Simulation summary

Within HSE06, CeCuGe in P6_3/mmc ((0001)-plane biaxial strain: -0.8%) is found to have a theoretical energy gap of 0.00 eV. TiCu4Al3 in P4/mmm was studied in HSEsol, where its electronic DOS in a window of about ±0.2 eV centered on the Fermi energy equals 0.244 states/eV per atom. ordered Mg0.25Cd0.5Hg0.25Se in I-42m ((001)-plane biaxial strain: -1.2%) was studied in PBEsol, where its E_strain equals 1.060 meV per atom and its half-trace of the in-plane stress tensor (compression negative) equals -0.514 GPa. TiSiC2 in R3m was studied in r2SCAN, where its volume per atom equals 11.7 Å³/atom. Within optB88-vdW, WPtS3Se in Cm is found to have an electronic DOS in a window of about ±0.2 eV centered on the Fermi energy of 0.588 states/eV per atom. corundum-type V2O3 in R-3c (+2.4% uniaxial strain along [0001]) was studied in SOGGA11, where its net magnetization equals 0.46 μB/atom. Within rev-vdW-DF2, Y3RuAl3Sn2 in P-62m (on the lattice of Sc3RuAl3Sn2) is found to have an electronic DOS in a window of about ±0.2 eV centered on the Fermi energy of 0.400 states/eV per atom. Zr2MgAl in Cmmm (using the Zr2ZnAl cell parameters) was studied in PBEsol, where its intrinsic resistivity at 300 K equals 28.9 μΩ-cm.